1. Hf0.5Zr0.5O2 in the tetragonal P42/nmc phase with 6.25% zinc and 6.25% tungsten substitution on the cation sublattice, unstressed, disorder represented by a single Hf14Zr14Zn2W2O64 quasirandom cell: hybrid DFT (HSE06) (remark: not checked against measurements; the tetragonal cell is distorted, and is tetragonal only on average) theoretical Eg (counting any defect levels) 4.44 eV